DFT results

Task: estimate the PBE result for In₂Au [Fm3̄m] (+3% biaxial strain parallel to (111)) (remark: doubtful).
Answer: elastic strain energy 12.98 meV per atom

Task: estimate the MACE-MPA-0 (machine-learned potential) result for sphalerite-type CdTe (uniaxial strain ε = +1.6% along [110]).
Answer: elastic strain energy 0.945 meV per atom and axial stress under uniaxial loading (tensile positive) 0.512 GPa

Q: What does PET-OMat-S (machine-learned potential) give for wurtzite ZnS [P63mc] (+2.25% biaxial strain in the (0001) plane, other dimensions held)?
A: The elastic strain energy is 10.31 meV per atom and the average in-plane normal stress (+ tensile, − compressive) is 3.333 GPa.

Q: What does PBE+D3(BJ) give for CdZnSe2 [P-4m2] (-1% uniaxial strain along [001])?
A: The elastic strain energy is 0.275 meV per atom and the axial stress under uniaxial loading (tensile positive) is -0.329 GPa.

Q: What does EAM (force field) give for Cu [Fm-3m] (+1% uniaxial strain along [111])?
A: The elastic strain energy is 0.705 meV per atom and the axial stress under uniaxial loading (tensile positive) is 1.909 GPa.

Task: estimate the PET-OMat-S (machine-learned potential) result for C [Fd-3m] (+0.8% uniaxial strain along [001]).
Answer: elastic strain energy 1.160 meV per atom and axial stress under uniaxial loading (tensile positive) 7.938 GPa

Q: What does GFN1-xTB (tight binding) give for w-BN (+1.5% shear, axes [11̄00] and [0001])?
A: The elastic strain energy is 1.280 meV per atom and the τ is 4.626 GPa.

Task: estimate the PET-OMat-S (machine-learned potential) result for zinc-blende GaAs [F-43m] (-4.5% biaxial strain in the (111) plane, other dimensions held).
Answer: elastic strain energy 50.68 meV per atom and average in-plane normal stress (+ tensile, − compressive) -8.419 GPa